formula & space group & case & method & remark & result \\
\hline
HfO2 & Pca21 & F on O's site next to La on Hf's site & DFT (r2SCAN) & - & metastable ε(0/-) − E_v 4.76 eV; metastable ε(-/2-) − E_v 4.61 eV \\
quartz (SiO2) & #154 & Mg–Sn defect pair (Mg_Si–Sn_Si) & hybrid DFT (HSE06) & the host may rearrange around Mg_Si–Sn_Si(0) & metastable ε(+/0) − E_v 0.06 eV; metastable E_c − ε(+/0) 7.72 eV \\
α-Al2O3 & #167 & Cl–N defect pair (Cl_O–N_O) & hybrid DFT (HSE06) & Cl_O–N_O(+4) may not be converged; the host may rearrange around Cl_O–N_O(+4) & metastable ε(4+/3+) − E_v 0.86 eV; metastable E_c − ε(4+/3+) 7.24 eV \\
zircon-type HfSiO4 & - & N–P defect pair (N_O–P_Si) & hybrid DFT (HSE06) & - & metastable ε(4+/3+) − E_v 0.52 eV; metastable E_c − ε(4+/3+) 6.72 eV; metastable ε(3+/2+) − E_v 0.42 eV; metastable E_c − ε(3+/2+) 6.82 eV; metastable ε(0/-) − E_v 7.07 eV; metastable E_c − ε(0/-) 0.17 eV \\
monoclinic HfZrO4 & #7 & Si–W defect pair (Si_Hf–W_Hf), ordered alloy phase & hybrid DFT (HSE06) & some electrons of Si_Hf–W_Hf(-3) may be the host's own & metastable ε(2-/3-) − E_v 4.98 eV; metastable E_c − ε(2-/3-) 0.60 eV; metastable ε(3-/4-) − E_v 5.35 eV; metastable E_c − ε(3-/4-) 0.24 eV \\
monoclinic ZrO2 & - & Cl–Y defect pair (Cl_O–Y_Zr) & DFT (r2SCAN) & the host may rearrange around Cl_O–Y_Zr(+2) & metastable ε(3+/2+) − E_v -0.37 eV; metastable ε(2+/+) − E_v 0.04 eV \\
GaN & - & Al–vacancy defect pair (Al_Ga–V_N) & hybrid DFT (HSE06) & - & metastable ε(3+/2+) − E_v 0.61 eV; metastable E_c − ε(3+/2+) 2.58 eV; metastable ε(2+/+) − E_v 0.44 eV; metastable E_c − ε(2+/+) 2.76 eV \\
β-Ga2O3 & #12 & Cl–Ge defect pair (Cl_O–Ge_Ga) & hybrid DFT (HSE06) & - & metastable ε(2+/+) − E_v 4.01 eV; metastable E_c − ε(2+/+) 0.18 eV; metastable ε(+/0) − E_v 3.65 eV; metastable E_c − ε(+/0) 0.53 eV \\